compound & space group & system & theory & remark & result \\
\hline
Ti$_{2}$MnFe & #221 & - & r2SCAN & doubtful & volume 13.1 Å³ per atom \\
α-NbO$_{2}$ & #88 & - & r2SCAN & - & lowest zone-center optical phonon frequency (negative if imaginary) 72.17 cm^-1 \\
Mg$_{2}$CdZnS$_{4}$ & #156 & biaxially strained by +2.4% in the (0001) plane & HSE06 & - & calculated bandgap energy 3.04 eV \\
SbGaCl$_{6}$ & #5 & - & HSE06+D3 & - & calculated E$_{g}$ (direct) 4.123 eV; optical transition energy (median) 7.978 eV \\